Computed values

Within a search for surface states (r²SCAN), Mg4InPTe4 in #36 (remark: may differ on a face or cut of like energy) is found to have a calculated extension of empty surface states into the gap from the conduction band edge of 0.00 eV, a calculated band gap narrowing due to occupied surface states of 0.00 eV and a calculated total in-gap energy width of surface states of 0.00 eV. Within a search for surface states (r²SCAN), GaAlP2 in #33 (remark: may differ on a face or cut of like energy) is found to have a calculated extension of empty surface states into the gap from the conduction band edge of 0.11 eV, a calculated band gap narrowing due to occupied surface states of 0.00 eV and a calculated total in-gap energy width of surface states of 0.11 eV. MgHg2Te3 in #9 was studied in a search for surface states (r²SCAN+rVV10) (remark: may differ on a face or cut of like energy), where its calculated extension of empty surface states into the gap from the conduction band edge equals 0.00 eV, its calculated band gap narrowing due to occupied surface states equals 0.00 eV and its calculated total in-gap energy width of surface states equals 0.00 eV. Within a search for surface states (r²SCAN+rVV10), Sr3AsCl3 in #221 is found to have a calculated extension of empty surface states into the gap from the conduction band edge of 0.00 eV, a calculated band gap narrowing due to occupied surface states of 0.23 eV and a calculated total in-gap energy width of surface states of 0.23 eV.